Simulation summary

With LDA, we obtain for a sheet of FeBr2 (remark: without LO-TO splitting) a highest optical phonon frequency at Γ of 250 cm^-1.

Calculations on ordered Ba0.5Sr0.5O2 (space group I422) with PBE yield a volume of 15.5 A^3/atom.

Calculations on V2Co3Cu3 (space group C2/m) (-3% [001] uniaxial strain) with PBE yield a volume of 11.5 A^3/atom.

Calculations on Rb2Ni3ZrF12 (space group R-3m) with PBE+U yield a unit cell dimension a of 7.384 Å and a c-axis lattice parameter of 19.18 Å.